DFT results

Q: What does transition-state theory on HSE06-D3(BJ)//r2SCAN+rVV10 give for the etch step (*Ge)(*Si)(*SiH)GeF + HF(g) → (*Ge)(*SiH)GeF2 + *SiH (HF breaking the Ge-Si back bond) on (2×1)-reconstructed Si$_{0.5}$Ge$_{0.5}$(100) surface with each dimer atom terminated by one hydrogen atom (at the Ge that starts bonded to F at 1.77, Si at 2.40, Si at 2.46 and Ge at 2.44 Å, whose 2.40 Å bond breaks, 1.22 nm² cell) (remark: r2SCAN+rVV10 missed its lab check on barriers; one random arrangement of the alloy)?
A: The log10 of the forward rate per vacant site (s⁻¹) from the gas at a reactant partial pressure of 1 Torr and 25 °C is -21.3, the log10 of the forward rate per vacant site (s⁻¹) from the gas at a reactant partial pressure of 1 Torr and 250 °C is -10.9, the log10 of the forward rate per vacant site (s⁻¹) from the gas at a reactant partial pressure of 1 Torr and 600 °C is -5.3, the log₁₀[k(25 °C)/s⁻¹] for reaction from the adsorbed complex is -19.2, the log₁₀[k(250 °C)/s⁻¹] for reaction from the adsorbed complex is -5.7 and the log₁₀[k(600 °C)/s⁻¹] for reaction from the adsorbed complex is 1.6.